1. Rb$_4$CuSi$_2$O$_7$ (P$\bar{1}$): r²SCAN a-axis length 6.278 Å, b 7.135 Å, c-axis lattice parameter 7.163 Å
2. ZrVS$_4$ (Pc), bromine replacing sulfur ($\mathrm{Br_{S}}$) (site 3 of 4), 1 in 16: GGA-PBEsol a-axis length 5.962 Å, b 6.073 Å, c-axis lattice parameter 6.272 Å, average distance from the dopant site to its 4 nearest neighbors 2.709 Å, change in average atomic volume 2.260 %
3. Ruddlesden-Popper Sr2TiO4 (I4/mmm), Mo substituting for Ti, 1 in 5: r²SCAN a-axis length 3.910 Å, c-axis lattice parameter 12.57 Å, average distance from the dopant site to its 6 nearest neighbors 1.990 Å, change in average atomic volume 0.989 %
4. RbAg$_3$S$_2$ (C2/m), iodine replacing sulfur ($\mathrm{I_{S}}$) (site 2 of 2), 1 in 12: GGA-PBEsol a-axis length 15.92 Å, b 4.215 Å, c-axis lattice parameter 8.800 Å, average distance from the dopant site to its 4 nearest neighbors 3.025 Å, change in average atomic volume 2.594 %